compound & symmetry & system & functional & remark & result \\
\hline
alpha-quartz silicon dioxide & - & carbon interstitial (C_i), overall spin moment 0 μB when the defect charge is 0, 1 μB when it is -1 & DD-r²SCAN & - & total mass-weighted distortion ΔQ (0/-1) 6.08 amu^½ Å; maximum ionic displacement between the 0 and -1 charge states 0.65 Å \\
aqueous cleavage of the Si-Si bond of SiH3-SiH3 (a cluster model of silicon) by water (helped by HF) & - & direct mechanism with no adduct intermediate, 3 additional explicit waters, etchant concentration 1 mol/L & ωB97M-V/C-PCM//B3LYP-D4 & this method missed its lab check & relative Gibbs energy of the pre-reactive complex (25 °C, separated reactants as zero) 33.5 kJ mol⁻¹; ΔG(separated reactants → TS, 25 °C) for concerted Si–O formation, Si–Si cleavage and 5 H transfers 147.5 kJ mol⁻¹; Gibbs energy ΔG of the post-reactive complex relative to the reactants at infinite separation (25 °C) -47.5 kJ mol⁻¹ \\
amorphous InGaZnO4 & - & Ga atom (bonded to 4 O; 3.55 Å from the defect) at an O vacancy holding two H (charge +2; as one H on metal and a hydroxyl; the missing O was bonded to 2 In and 1 Zn; nearest metals In at 2.0 Å, In at 2.3 Å, Zn at 2.7 Å, Ga at 3.4 Å and Ga at 3.6 Å) & r²SCAN & such values missed their lab check; a learned potential made the glass; the structure isn't a minimum in HSE06; the sign means little, as η is near 1 & C_Q (e²qQ/h) of ⁷¹Ga -16.6 MHz; asymmetry parameter of the nuclear quadrupole interaction 0.95 \\
Ga dangling bond (backed by three N) with added F near the interface of SiO2 on the polar faces of Al0.25Ga0.75N & - & in Al0.25Ga0.75N, 0.5 Å from the metal-polar Al0.25Ga0.75N(0001)/SiO2 interface (no. 1) & r²SCAN & one site in one model; shallow levels aren't counted; a lower structure may be missing; the passivant doesn't stay bonded at the defect; the defect moves or rebonds away from this site & stable charge state across the Al0.25Ga0.75N band gap 0.00 e \\
wurtzite zinc(II) oxide & P6_3mc & gold dopant on a zinc site (Au_Zn), charge 0, spin 1/2, about Cs symmetry, nucleus: Au with 3 O at 2.04 to 2.25 Å, part of the defect and with the most spin & HSE06 & transition-metal guests' couplings missed their lab check; the orbital term is left out, and may be large & isotropic part of the ¹⁹⁷Au hyperfine tensor 162 MHz; dipolar part T of the ¹⁹⁷Au hyperfine coupling (A∥ = a_iso + 2T) -18.6 MHz \\
a-In–Ga–Zn–O with cation ratio In:Ga:Zn = 3:1:2 & - & In atom (neighbours O at 2.13, 2.13, 2.17, 2.21 and 2.23 Å; H at 1.87 Å; nearest metal Ga at 3.12 Å; 1.87 Å from the defect) at interstitial H (charge 0; as H on metal; nearest metals Zn at 1.7 Å, In at 1.9 Å, In at 2.8 Å, Zn at 2.9 Å and Zn at 3.0 Å) & LAK on r²SCAN geometries & a learned potential made the glass; the structure isn't a minimum in HSE06; the isotropic part lacks core polarization; this form is never the stable one in HSE06 & a_iso(¹¹⁵In) -12.0 MHz; smallest-magnitude principal value of the ¹¹⁵In hyperfine tensor 27.0 MHz; ¹¹⁵In hyperfine coupling tensor principal component (intermediate in magnitude) -29.0 MHz; principal ¹¹⁵In hyperfine coupling constant of greatest magnitude -33.0 MHz \\
Mg substituting for one W atom at a depth of 2.2 Å in W(110) & - & - & r²SCAN+rVV10 on rescaled rev-vdW-DF2 geometries & the same calculation in rev-vdW-DF2 missed its lab check on pure metals & substitutional energy of Mg at the W site (μ_Mg and μ_W from the pure solids) 1.45 eV; energy of the impurity at this site relative to the same kind of site 4.4 Å deep (negative means more stable here) 0.11 eV \\
the aqueous equilibrium [MoO3(OH)]⁻ + C6H6O ⇌ [MoO3(C6H5O)]⁻ + H2O & - & ligand, in any protonation state: phenolate & PBE0-D3(BJ)/SMD//B3LYP-D4 with no outer waters & not checked against measurements, and ωB97M-V/SMD's mean absolute error on binding constants is 8.1 log units & log K at 25 °C -1.9 \\
amorphous HfF4 & - & reaction HfH* + 3 F* → Hf vacancy + HfHF3(g) at a top Hf atom (originally bonded to 6 F), 1.39 nm² cell & r²SCAN+rVV10 & not checked against measurements; one site of one small amorphous model & ΔE_des of the etch product 2.79 eV \\
ferroelectric LiNbO3 & R3c & interstitial Ta, with the pure elements as reservoirs & rev-vdW-DF2 with HSE06 band edges & a lower state may be missing; an unsure finite-size correction; the guest may have taken a host atom's site; not checked against measurements & E_form (EF at midgap) -6.07 eV; favored charge state for the Fermi level at the gap center 5 e \\
otherwise H-covered 4H-SiC(0001) & - & reaction N2(g) → N2* (addition to dangling bonds; one N atom bonds to each site) at two neighbouring top atoms (bare Si and bare Si), 0.98 nm² cell & transition-state theory on rev-vdW-DF2//r²SCAN+rVV10 & r2SCAN+rVV10 missed its lab check on barriers; a spin crossing wasn't calculated; its electronic state is in doubt & decadic logarithm of the rate per available site in 1/s, from the gas phase over the barrier, at 1 Torr and 1100 °C 4.1; decadic logarithm of the rate per available site in 1/s, from the gas phase over the barrier, at 1 Torr and 1350 °C 4.1; decadic logarithm of the rate per available site in 1/s, from the gas phase over the barrier, at 1 Torr and 1600 °C 4.2 \\
amorphous In-Ga-Zn oxide (In:Ga:Zn = 4:2:3) & - & O atom (bonded to 2 In and 2 Zn; 3.43 Å from the defect) at interstitial H (charge -1; as H on metal; nearest metals In at 1.8 Å, Zn at 2.3 Å, In at 2.8 Å, Zn at 3.0 Å and Zn at 3.1 Å) & r²SCAN & such values missed their lab check; a learned potential made the glass; usually not the lowest form at this charge & ¹⁷O quadrupolar coupling constant C_Q 2.15 MHz; asymmetry parameter of the nuclear quadrupole interaction 0.62 \\